Calculated properties

Within r2SCAN+U, Mg4Mn5V6O24 in I-4, no. 82 is found to have a largest atomic moment of 4.29 μB, a magnetisation of 0.13 T and a lead of parallel spins over the best other order of -4 meV per magnetic atom.